formula & symmetry & case & method & remark & ²⁹Si isotropic hf coupling (A$_{xx}$ + A$_{yy}$ + A$_{zz}$)/3 [MHz] & anisotropic HF interaction constant b for ²⁹Si (defined by A∥ = a + 2b) [MHz] \\
\hline
diamond cubic Si & - & manganese in an interstitial position (Mn$_{\mathrm{i}}$), charge 0, spin 3/2, about C3v symmetry, nucleus: Si with 4 Si at 2.34 to 2.40 Å and 1 Mn at 2.78 Å, 2.78 Å from the atom with the most spin, mean of 3 alike & DD-PBE0 on HSE06 geometries & the isotropic part lacks core polarization & -2.91 & 0.50 \\
4H-CSi & P6$_3$mc, No. 186 & arsenic-vacancy pair (As$_{\mathrm{Si}}$–V$_{\mathrm{C}}$), 4H polytype, charge 0, spin 1/2, on the hexagonal site of Si and the quasi-cubic site of C, about Cs symmetry, nucleus: Si with 4 C at 1.88 to 1.89 Å, 3.05 Å from the atom with the most spin & HSE06 hybrid DFT & the isotropic part lacks core polarization & -26.6 & -2.88 \\
beta-Si3N4 & P63/m & C on Si's site next to interstitial H, charge 0, spin 1/2, about Cs symmetry, nucleus: Si with 4 N at 1.72 to 1.77 Å, 2.79 Å from the atom with the most spin, mean of 2 alike & PBEsol on HSE06 geometries & this charge is never the stable one; the isotropic part lacks core polarization & -3.32 & -1.25 \\
α-quartz SiO2 & P3221 & C on Si's site next to interstitial O, charge +1, spin 1/2, about C1 symmetry, nucleus: Si with 4 O at 1.61 to 1.62 Å, 2.97 Å from the atom with the most spin & HSE06 hybrid DFT & the isotropic part lacks core polarization & 0.33 & -0.49 \\
orthorhombic N$_2$OSi$_2$ & Cmc2$_1$, No. 36 & silicon vacancy (V$_{\mathrm{Si}}$), charge -1, spin 1/2, about C1 symmetry, nucleus: Si with 1 O at 1.63 Å and 3 N at 1.71 to 1.74 Å, 1.71 Å from the atom with the most spin, the higher in isotropic coupling's size of 2 such & DD-PBE0 on HSE06 geometries & this charge is never the stable one; the isotropic part lacks core polarization & 32.1 & -0.81 \\